V2AlB6 [P6/mmm, No. 191] by r2SCAN → principal component of the electric field gradient at the vanadium site 0.63 ×10²¹ V/m², quadrupole asymmetry parameter for vanadium 0.00, size of the V NMR quadrupolar coupling C_Q 0.788 MHz, highest pure quadrupole resonance frequency of vanadium 0.169 MHz, principal component of the electric field gradient at the aluminum site 0.39 ×10²¹ V/m², quadrupole asymmetry parameter for aluminum 0.00
YPd2Sb2 [P4/nmm, No. 129] by r2SCAN → principal component of the electric field gradient at the yttrium site 2.27 ×10²¹ V/m², quadrupole asymmetry parameter for yttrium 0.00
Ba2In2Bi2P [C2/m, No. 12] by r²SCAN+rVV10 → principal component of the electric field gradient at the phosphorus site 8.34 ×10²¹ V/m², quadrupole asymmetry parameter for phosphorus 0.05
SiCl4 [P21/c, No. 14] by r²SCAN+rVV10 → principal component of the electric field gradient at the silicon site 0.062 ×10²¹ V/m², quadrupole asymmetry parameter for silicon 0.92
NiRh3B3 [R-3, No. 148] by r2SCAN → principal component of the electric field gradient at the boron site -0.59 ×10²¹ V/m², quadrupole asymmetry parameter for boron 0.76, size of the B NMR quadrupolar coupling C_Q 0.575 MHz, highest pure quadrupole resonance frequency of boron 0.314 MHz
PtZn2Ga [C2/m, No. 12] by r2SCAN → principal component of the electric field gradient at the gallium site 8.05 ×10²¹ V/m², quadrupole asymmetry parameter for gallium 0.42, size of the Ga NMR quadrupolar coupling C_Q 33.3 MHz, highest pure quadrupole resonance frequency of gallium 17.1 MHz
WFe14Al [P4/mmm, No. 123] by r2SCAN → principal component of the electric field gradient at the tungsten site 3.41 ×10²¹ V/m², quadrupole asymmetry parameter for tungsten 0.00, principal component of the electric field gradient at the aluminum site 0.18 ×10²¹ V/m², quadrupole asymmetry parameter for aluminum 0.00, size of the Al NMR quadrupolar coupling C_Q 0.634 MHz, highest pure quadrupole resonance frequency of aluminum 0.190 MHz
Ni2RhPdSi2 [P4mm, No. 99] by r2SCAN → principal component of the electric field gradient at the palladium site -5.45 ×10²¹ V/m², quadrupole asymmetry parameter for palladium 0.00, size of the Pd NMR quadrupolar coupling C_Q 87.0 MHz, highest pure quadrupole resonance frequency of palladium 26.1 MHz